DFT results

Calculations on orthorhombic Tl3WO7 (Cmcm, No. 63) with r²SCAN yield an absorptive part of the interband relative permittivity at 3 eV of 3.1 and an absorptive part of the interband relative permittivity at 5 eV of 7.3.
Calculations on orthorhombic Sc6Ir5Al (Immm, No. 71) with r²SCAN yield an absorptive part of the interband relative permittivity at 0.5 eV of 67, an absorptive part of the interband relative permittivity at 0.75 eV of 117, an absorptive part of the interband relative permittivity at 1 eV of 85, an absorptive part of the interband relative permittivity at 1.25 eV of 39, an absorptive part of the interband relative permittivity at 1.5 eV of 24 and an absorptive part of the interband relative permittivity at 2 eV of 11.
With r²SCAN, we obtain for hexagonal Ti3Mn3GeSi2 (P-62m, No. 189) an absorptive part of the interband relative permittivity at 3 eV of 15 and an absorptive part of the interband relative permittivity at 5 eV of 8.7.
With r²SCAN, we obtain for CaMg4Zn2 (Cmmm) an absorptive part of the interband relative permittivity at 0.5 eV of 77, an absorptive part of the interband relative permittivity at 0.75 eV of 47, an absorptive part of the interband relative permittivity at 1 eV of 30, an absorptive part of the interband relative permittivity at 1.25 eV of 22, an absorptive part of the interband relative permittivity at 1.5 eV of 15 and an absorptive part of the interband relative permittivity at 2 eV of 12.
Calculations on tetragonal PdAg2Zn3 (P4/mmm, No. 123) with r²SCAN yield an absorptive part of the interband relative permittivity at 3 eV of 7.0 and an absorptive part of the interband relative permittivity at 5 eV of 4.4.
With r²SCAN, we obtain for orthorhombic HoWC2 (Pnma, No. 62) an absorptive part of the interband relative permittivity at 3 eV of 14 and an absorptive part of the interband relative permittivity at 5 eV of 8.7.
Calculations on Fe2AlGe (Pm-3m) with r²SCAN yield an absorptive part of the interband relative permittivity at 3 eV of 10 and an absorptive part of the interband relative permittivity at 5 eV of 9.8.
Calculations on tetragonal Fe2Co3 (I4/mmm, No. 139) with r²SCAN yield an absorptive part of the interband relative permittivity at 3 eV of 21 and an absorptive part of the interband relative permittivity at 5 eV of 4.5.
Calculations on orthorhombic Mg6GaSi2 (Immm, No. 71) with r²SCAN yield an absorptive part of the interband relative permittivity at 0.5 eV of 95, an absorptive part of the interband relative permittivity at 0.75 eV of 61, an absorptive part of the interband relative permittivity at 1 eV of 44, an absorptive part of the interband relative permittivity at 1.25 eV of 38, an absorptive part of the interband relative permittivity at 1.5 eV of 37 and an absorptive part of the interband relative permittivity at 2 eV of 26.
With r²SCAN, we obtain for monoclinic Ba2Au2Ga (C2/m, No. 12) an absorptive part of the interband relative permittivity at 0.5 eV of 66, an absorptive part of the interband relative permittivity at 0.75 eV of 43, an absorptive part of the interband relative permittivity at 1 eV of 34, an absorptive part of the interband relative permittivity at 1.25 eV of 25, an absorptive part of the interband relative permittivity at 1.5 eV of 20 and an absorptive part of the interband relative permittivity at 2 eV of 11.
With r²SCAN, we obtain for orthorhombic Ta2Rh3Pd3 (Pmmm, No. 47) an absorptive part of the interband relative permittivity at 0.5 eV of 20, an absorptive part of the interband relative permittivity at 0.75 eV of 24, an absorptive part of the interband relative permittivity at 1 eV of 27, an absorptive part of the interband relative permittivity at 1.25 eV of 36, an absorptive part of the interband relative permittivity at 1.5 eV of 33 and an absorptive part of the interband relative permittivity at 2 eV of 44.
With r²SCAN, we obtain for hexagonal Sr2Pt6Ge3 (P-62m, No. 189) an absorptive part of the interband relative permittivity at 3 eV of 15 and an absorptive part of the interband relative permittivity at 5 eV of 5.1.